DFT results

We ran RPBE on rescaled r²SCAN geometries on a suspended (111)-oriented film, 1.76 nm in thickness, of cubic Rh (Fm-3m) (8 atomic layers, with 8 O atoms/nm² adsorbed in an ordered layer on the top face, 300 K, current along [1-21]) (remark: not checked against measurements; functionals differ widely on its moments) and found that its ballistic conductance per unit width G/W is 35.1 G₀/nm, its ballistic conductance per unit cross-sectional area is 1.53 ×10¹⁵ S/m², its ballistic conductance per area normalized to the bulk value is 0.677 and its bulk-normalized conductivity (CRTA, same τ as bulk) is 0.481.
We ran DFT-r2SCAN on a suspended (111)-oriented film, 3.1 nm in thickness, of cubic Au (Fm-3m) (13 atomic layers, 300 K, current along [10-1]) (remark: not checked against measurements) and found that its ballistic conductance per unit width G/W is 35.9 G₀/nm, its ballistic conductance per unit cross-sectional area is 0.898 ×10¹⁵ S/m², its ballistic conductance per area normalized to the bulk value is 0.996 and its bulk-normalized conductivity (CRTA, same τ as bulk) is 0.952.
When a suspended (111)-oriented film, 1.86 nm in thickness, of cubic Cu (Fm-3m) (9 atomic layers, 300 K, current along [1-21]) is calculated with DFT-r2SCAN (remark: not checked against measurements), the ballistic conductance per unit width for a Fermi level shift of -0.2 eV is 26.0 G₀/nm, the ballistic conductance per unit width for a Fermi level shift of -0.1 eV is 26.2 G₀/nm, the ballistic conductance per unit width for a Fermi level shift of +0.1 eV is 26.7 G₀/nm and the ballistic conductance per unit width for a Fermi level shift of +0.2 eV is 26.9 G₀/nm.
When a free-standing 0.84 nm thick (10-10) film of MoP (P-6m2) (6 atomic layers, unlike faces with the top one P-terminated, with 9.7 Cl atoms/nm² adsorbed in an ordered layer on the top face, 300 K, current along [1-210]) is calculated with DFT-r2SCAN (remark: not checked against measurements; the adsorbed atoms are so close that they probably repel and overlap), the ballistic conductance per unit width for a Fermi level shift of -0.2 eV is 6.28 G₀/nm, the ballistic conductance per unit width for a Fermi level shift of -0.1 eV is 6.38 G₀/nm, the ballistic conductance per unit width for a Fermi level shift of +0.1 eV is 7.73 G₀/nm and the ballistic conductance per unit width for a Fermi level shift of +0.2 eV is 6.87 G₀/nm.
We ran PBEsol on rescaled r²SCAN geometries on a suspended (111)-oriented film, 1.23 nm in thickness, of cubic CoSi$_{2}$ (Fm-3m) (12 atomic layers, both faces Si-terminated and cut 0.77 Å above the next Co layer, with 8.2 Cl atoms/nm² adsorbed in an ordered layer on the top face, 300 K, current along [1-21]) (remark: not checked against measurements) and found that its ballistic conductance per unit width for a Fermi level shift of -0.2 eV is 12.6 G₀/nm, its ballistic conductance per unit width for a Fermi level shift of -0.1 eV is 12.2 G₀/nm, its ballistic conductance per unit width for a Fermi level shift of +0.1 eV is 9.83 G₀/nm and its ballistic conductance per unit width for a Fermi level shift of +0.2 eV is 8.52 G₀/nm.
When a free-standing 0.77 nm thick (111) film of RhAl (Pm-3m) (9 atomic layers, both faces Al-terminated, 300 K, current along [10-1]) is calculated with DFT-r2SCAN (remark: not checked against measurements), the ballistic conductance per unit width G/W is 5.70 G₀/nm, the ballistic conductance per unit cross-sectional area is 0.571 ×10¹⁵ S/m², the ballistic conductance per area normalized to the bulk value is 1.39 and the bulk-normalized conductivity (CRTA, same τ as bulk) is 1.28.
We ran DFT-r2SCAN on a suspended (0001)-oriented film, 0.43 nm in thickness, of hexagonal Os (P6$_{3}$/mmc) (2 atomic layers, 300 K, current along [11-20]) (remark: not checked against measurements) and found that its ballistic conductance per unit width for a Fermi level shift of -0.2 eV is 7.90 G₀/nm, its ballistic conductance per unit width for a Fermi level shift of -0.1 eV is 8.09 G₀/nm, its ballistic conductance per unit width for a Fermi level shift of +0.1 eV is 9.86 G₀/nm and its ballistic conductance per unit width for a Fermi level shift of +0.2 eV is 10.4 G₀/nm.
We ran RPBE on rescaled r²SCAN geometries on a suspended (111)-oriented film, 1.83 nm in thickness, of cubic W (Im-3m) (20 atomic layers, 300 K, current along [1-21]) (remark: not checked against measurements) and found that its ballistic conductance per unit width for a Fermi level shift of -0.2 eV is 11.2 G₀/nm, its ballistic conductance per unit width for a Fermi level shift of -0.1 eV is 10.5 G₀/nm, its ballistic conductance per unit width for a Fermi level shift of +0.1 eV is 7.75 G₀/nm and its ballistic conductance per unit width for a Fermi level shift of +0.2 eV is 7.75 G₀/nm.